Calculated properties

RPBE//rev-vdW-DF2 gives the elementary step chain-C6* → 2 CCC* on TaSi2(10-12) (Si termination) (chain-C6: a chain of bare carbon atoms) (remark: not checked against measurements; the surface itself rearranges) a reaction energy at infinite separation of the adsorbed species of -0.26 eV.
transition-state theory with Eckart tunneling on CCSD(T)//ωB97X-D3(BJ) gives the gas-phase reaction Al(CH3)3 + HOSiH2OSiH2OH → Al(OSiH2OSiH2OH)(CH3)2 + CH4 (second reactant: a molecular model of a pair of neighbouring silanols; surface modeled: silica) (remark: not checked against measurements; a proton relay through the neighboring OH wasn't searched, and can be far lower; overstated, as the saddle lies below the reactants) a log10 rate constant (cm3 molecule-1 s-1, 100 °C, high-P limit) of -13.1, a log10 rate constant (cm3 molecule-1 s-1, 200 °C, high-P limit) of -13.7, a log10 rate constant (cm3 molecule-1 s-1, 300 °C, high-P limit) of -14.0 and a log10 rate constant (cm3 molecule-1 s-1, 400 °C, high-P limit) of -14.2.
r2SCAN meta-GGA gives BN (F-43m) (tensile axis ∥ [110], all other σ_ij = 0) a volume change at 1% tensile strain of 0.8 %, a volume change at 2.5% tensile strain of 2.0 %, a volume change at 5% tensile strain of 3.9 %, a volume change at 7.5% tensile strain of 5.8 %, a volume change at 10% tensile strain of 7.7 % and a volume change at 12.5% tensile strain of 9.6 %.
scalar-relativistic r²SCAN predicts that the Rb–Lu pair (neutral atoms, isolated) (lowest-lying state found, rV(r)/(Z_1Z_2) in atomic units) (remark: not checked against measurements) has a Coulomb screening function at an internuclear distance of 0.35 Å of 0.0829, a Coulomb screening function at an internuclear distance of 0.4 Å of 0.0646, a Coulomb screening function at an internuclear distance of 0.45 Å of 0.0513, a Coulomb screening function at an internuclear distance of 0.5 Å of 0.0409, a Coulomb screening function at an internuclear distance of 0.6 Å of 0.0257 and a Coulomb screening function at an internuclear distance of 0.7 Å of 0.0168.
r²SCAN ΔSCF on r²SCAN+rVV10 geometries gives a surface Mo atom (bonded to O and 10 Mo, and to O of the adsorbate; 1.0 Å below the adsorbate-free surface's top heavy atom) beside intact adsorbed benzaldehyde on Mo(110)-(2×1) with 0.5 ML of O in threefold hollow sites (0.89 nm⁻² coverage) (remark: its lab check passed, but had no case like this) a Mo 3d5/2 core-level binding energy relative to E_F (calibrated against one experimental peak) of 228.28 eV, a ΔE_B(Mo 3d5/2) relative to the substrate line of 0.38 eV, an initial-state contribution to the Mo 3d5/2 core-level shift relative to the substrate peak of 0.47 eV and a final-state contribution to the Mo 3d5/2 core-level shift relative to the substrate peak of -0.09 eV.
rev-vdW-DF2 predicts that the reaction Hf(N(CH3)2)(Cp)* → Hf(Cp)* + N(CH3)2* on Si-terminated HfSi(210) (axes b < c < a) (remark: this method missed its lab check) has an activation barrier relative to the adsorbed reactant of 1.66 eV.
DD-r²SCAN predicts that the As(N) defect in AlN (lowest-energy configuration for each charge state) (remark: not checked against measurements) has a lowest of the three principal elastic dipole components, charge +1, Fermi level pinned to the VBM (positive = lattice dilation) of 21.2 eV, a P_2 (principal elastic dipole components ordered P_1 ≤ P_2 ≤ P_3, positive = expansive), q = +1, E_F = E_VBM of 23.1 eV and a largest elastic dipole eigenvalue at charge +1, Fermi energy at the valence-band maximum (positive if the lattice expands) of 23.1 eV.
r2SCAN meta-GGA predicts that an O atom (bonded to 3 Zn; 3.74 Å from the defect) at an O vacancy (charge +2; the missing O was bonded to 4 Zn; nearest metals Zn at 2.3 Å, Zn at 2.7 Å, Zn at 2.8 Å, Zn at 3.4 Å and Zn at 3.7 Å) in amorphous Ga-Zn oxide (Ga:Zn = 1:5) (remark: not checked against measurements; a learned potential made the glass; without the cell's charged background, about 0.2 eV higher per unit of positive charge; with the core hole its sign may differ) has an initial-state oxygen 1s core-electron binding energy minus its mean value in the film without defects of -0.58 eV and a ΔE_B(O 1s, initial state) with respect to the same site in the defect-free cell of 0.36 eV.
ωB97M-V//ωB97X-D3(BJ) predicts that the gas-phase dissociation ZrCp(NMe2)⁺ (rearranged) → ZrCp + NMe2⁺ (remark: not checked against measurements; a ground state's spin is unsure; the ion is taken intact, though it has a lower isomer) has an E_diss at 0 K of 7.46 eV.
DD-r²SCAN gives the V(Zr) defect in m-ZrO2 (N↑ − N↓ equivalent to 0 μB at q = 0 and 1 μB at q = -1) (remark: a lower electronic state was found; one vibration describes it poorly; from an extrapolated curve; such barriers missed their lab check, and real ones can be far lower) a height of the crossing point above the initial-state minimum in the configuration coordinate diagram, electron capture at q = 0 of 0.03 eV and an electron capture barrier from Marcus theory (initial charge state 0) of 0.01 eV.
ωB97M(2)//PBE0-D3(BJ) predicts that the gas-phase reaction IrCl(cod) → Ir(cod) + Cl (cod: 1,5-cyclooctadiene) (remark: not checked against measurements) has a bond dissociation enthalpy at 298 K of 460.9 kJ/mol.
r²SCAN ΔSCF on r²SCAN+rVV10 geometries predicts that a surface Ni atom (bonded to 5 Si, and to Ni of the adsorbate; 0.1 Å below the adsorbate-free surface's top heavy atom) beside reacted Ni(CO)4 (split into C3NiO3 (on Ni and Si) and CO (on Ni)) on clean NiSi(010) (Pnma setting, b the shortest axis) (0.89 nm⁻² coverage) (remark: its lab check passed, but had no case like this; the thin slab distorts; the surface is metastable, as it has a lower form; other products may be lower) has a ΔE_B(Ni 2p3/2) relative to the substrate line of -0.73 eV, an initial-state contribution to the Ni 2p3/2 core-level shift relative to the substrate peak of -0.61 eV and a final-state contribution to the Ni 2p3/2 core-level shift relative to the substrate peak of -0.12 eV.
RPBE gives paired Ca and Si vacancies in CaSi2 (R-3m) (remark: the same calculation in r2SCAN missed its lab check on diffusion in compounds; a lower path may exist) a migration barrier along c of 2.69 eV and a Q∥c (formation plus migration), stoichiometric crystal at 300 °C of 4.49 eV.
rev-vdW-DF2 predicts that the Cl-transfer step from adsorbed Al(CH3)Cl to the Rh(211) surface, Al(CH3)Cl* → Al(CH3)* + Cl* (remark: this method puts whole depositions too far uphill) has a reaction energy at infinite separation of the adsorbed species of -0.50 eV.
ωB97M(2)//PBE0-D3(BJ) predicts that the gas-phase reaction Sn(iPr)(NMe2)3 + HF → SnF(NMe2)3 + C3H8 (remark: not checked against measurements; the barrier from the reactants' complex may be much higher) has a ΔH^‡ at 298 K for one step, referenced to isolated reactants of 92.5 kJ/mol.
optB88-vdW//r²SCAN+rVV10 predicts that the reaction Hf(NMe2)4 → Hf(NMe2)3* + NMe2* (Hf(NMe2)4 = tetrakis(dimethylamido)hafnium) on bare C54 TiSi2(001) surface (in-plane cell area 1.57 nm²) (remark: not checked against measurements; the slab has a lower form) has a ΔE_rxn (separated reactants → adsorbed products, surface annealed) of -3.39 eV.
LDA on r²SCAN geometries gives the I2-type BSF on (0001) in Si (P63/mmc) a fault energy per unit area of -63.6 mJ/m².
ωB97M-V//ωB97X-D3(BJ) predicts that the vapor-phase ligand metathesis of SiCl(CH3)3 with BH3 giving SiH(CH3)3 and BH2Cl has a ratio of the Eckart tunneling-corrected to the uncorrected rate constant for the highest TS at 100 °C of 1, a ratio of the Eckart tunneling-corrected to the uncorrected rate constant for the highest TS at 200 °C of 1, a ratio of the Eckart tunneling-corrected to the uncorrected rate constant for the highest TS at 300 °C of 1 and a ratio of the Eckart tunneling-corrected to the uncorrected rate constant for the highest TS at 400 °C of 1.
DFT-LDA predicts that antipolar orthorhombic (Pbca) Hf0.5Zr0.5O2 with N on 6.25% of the anion sites and compensating vacancies on 3.12% of the O sites (stress-free, one quasi-random Hf16Zr16O58N4 cell) (remark: not checked against measurements) has a relative energy with respect to the ferroelectric Pca2_1 phase of 6.9 meV per formula unit.
HSE06 hybrid DFT gives a substitutional nitrogen impurity (N_O) in amorphous InGaZnO4 prepared by melt quenching at 270 K/ps (first shell of the O site before the defect is introduced: Ga at 1.82 Å, In at 2.14 and 2.32 Å) (remark: a learned potential made the glass; not checked against measurements, and a related check on crystals missed; a single hole may be bound too weakly; one site in one model) an effective correlation energy U_eff of -0.76 eV.
PBE0-D3(BJ) gives the gas-phase reaction Zr(MeCp)2Me(OMe) + HF → Zr(MeCp)MeF(OMe) + MeCpH a magnitude of the imaginary frequency at the transition state of 546 cm-1, a transition-state F-H bond length (bond being broken) of 1.125 Å, a transition-state Zr-C bond length (bond being broken) of 3.707 Å, a forming C-H bond length in the transition state of 1.434 Å and a forming Zr-F bond length in the transition state of 2.196 Å.
RPBE//rev-vdW-DF2 gives Co(cyclo[CCHCHCHCH]) adsorbed on Co/Si-terminated CoSi(100) precovered with 15.4 Si per nm² (slab cell with a surface area of 1.17 nm²) (remark: the same calculation in rev-vdW-DF2 missed its lab check on clean surfaces; the surface itself rearranges) an E_form (ref. Co(s), CH4(g), H2(g)) of 5.74 eV and a change in adsorption energy relative to the clean surface (positive = weaker binding) of -0.85 eV.
optB88-vdW//rev-vdW-DF2 predicts that Al-terminated Al3Ta(110) slab with adsorbed cyclo[CH2CH2CH2CH2CH] (remark: the same calculation in rev-vdW-DF2 missed its lab check) has a ΔE_f [CH4(g)/H2(g) reference] of 3.47 eV.
RPBE//r²SCAN+rVV10 gives the etch step (*O)2Si(OH)2 + HF(g) → (*O)2SiF(OH) + H2O(g) (HF replacing OH) on α-quartz SiO2(0001) with 9.7 Q2 silanols (OH groups) per nm² (1.44 nm² slab cell) (remark: r2SCAN+rVV10 missed its lab check on barriers) an E(TS) − E(adsorbed state) of 1.21 eV, a transition-state energy vs. reactants at infinite separation of 0.92 eV and a reverse activation barrier relative to the adsorbed products of 1.33 eV.